When tetragonal Ga2SiS in I-42d is calculated with mBJ (remark: doubtful), the m_e* is 0.26 m0.